{"formula": "RbAgO2 (100) surface", "sg": "Cmcm", "case": "4.6 Å thick film", "xc": "HISS", "remark": "doubtful: it includes the strain energy of another functional's geometry", "surface energy [J/m²]": 0.14}
{"formula": "TiMo (100) surface", "sg": "Pmmn", "case": "4.4 Å thick film", "xc": "PBEsol", "work function [eV]": 4.45}
{"formula": "TlGeSbBr6", "sg": "P312", "case": "neutral Li_{i} defect, cell size N_atoms = 27", "xc": "LC-ωPBE", "calculated widest gap near the Fermi level [eV]": 3.483, "net spin moment of the cell [μB]": 1, "largest spin moment on one atom [μB]": 0.138}
{"formula": "Pd9CuIn2", "sg": "P4/mmm", "case": "neutral In-on-Pd antisite (site 1 of 4), 24-atom cell, from the pure elements", "xc": "PBEsol", "defect formation energy [eV]": -1.58}
{"formula": "SrIr5Zn7", "sg": "C2", "case": "Ga_{Zn} defect (next to 4 Ir and 6 Zn), 1 of 14 replaced", "xc": "HISS", "density of states within about 0.4 eV of the Fermi level [states/eV per atom]": 0.345}
{"formula": "GeTe2 (germanium ditelluride)", "sg": "I-42d", "case": "(110) surface, 8.2 Å thick film", "xc": "LDA", "remark": "doubtful: the gap is so narrow that the bands may be crossed or inverted", "calculated smallest direct gap [eV]": 0.175}
{"formula": "Ti5In", "case": "slab cut parallel to the (010) plane, approximately 12 Å thick, with Sc on the outermost Ti sites", "xc": "r2SCAN", "calculated band gap [eV]": 0.00}
{"formula": "YNbN2", "sg": "Pnma", "case": "(100) surface, 14.0 Å film", "xc": "SevenNet-0 (machine-learned potential)", "surface energy [J/m²]": 1.86}